DFT results

crystal & space group & case & functional & remark & theoretical energy gap [eV] & observed \\
\hline
Co2PtNi4 & #44 & - & r²SCAN & - & 0.00 & - \\
(100)-oriented TaMo2B2 surface & #127 & 12.1 Å film & v2-sregTM & - & 0.00 & - \\
GaAl4P2As3 & Imm2 & (100) surface, 7.9 Å film & r²SCAN & - & 1.50 & - \\
(11-20)-oriented LiSnS2 surface & #166 & 9.4 Å film & HSE06 & - & 0.00 & - \\
HfZrMo2O10 & P-1 & - & HSE06 & doubtful: it relaxed to a cell whose proportions differ from the given one's by over 8% & 3.66 & - \\
MgSc5Ir4 & #123 & - & HISS & - & 0.00 & - \\
(001)-oriented Al2V2O7 surface & #15 & 4.8 Å film & LDA+U & - & 1.10 & - \\
(11-20)-oriented Au2InSn surface & #160 & 4.0 Å film & HSE06 & - & 0.00 & - \\
(001)-oriented LiInSi2O6 pyroxene surface & - & 7.6 Å film & HSE06 & - & 3.33 & - \\
BaSbH & #1 & - & r²SCAN & - & 0.60 & - \\
(100)-oriented Pt2Au surface & #139 & 7.0 Å film & HSE06 & - & 0.00 & - \\
MgYO4 & #8 & - & r²SCAN & - & 0.00 & - \\
Hf2Ti2C3N & R-3m & (11-20) surface, 4.7 Å film & r²SCAN & - & 0.00 & - \\
(110)-oriented Zr2Ti2N3 surface & #12 & 9.0 Å film & PBEsol & - & 0.00 & - \\
Co4Ga3Al & P4/mmm & - & HISS & - & 0.00 & - \\
Pd4Cu & #69 & - & PBEsol+DMFT & - & 0.00 & - \\
(110)-oriented ordered Ta1.5Nb0.5Mo surface & #123 & 6.8 Å film & r²SCAN & - & 0.00 & - \\
K2Pd3Se4 & #69 & - & r²SCAN & - & 0.84 & - \\
(11-20)-oriented CsRbCd2P2 surface & #164 & 11.0 Å film & HISS & - & 1.64 & - \\
VWMoPd & #107 & - & r²SCAN & - & 0.00 & - \\
Zr2Ni2InSb & #122 & - & HSEsol & - & 0.58 & - \\
CuGaSnSiO6 & #146 & - & PBEsol & - & 0.00 & - \\
nadorite (PbSbO2Cl) & - & - & PBE0 & - & 3.52 & - \\
(001)-oriented A15 elemental chromium surface & - & 8.4 Å film & PBEsol & - & 0.00 & bulk Cr (bcc, Im-3m): band gap 0 eV (a metal, no gap) \\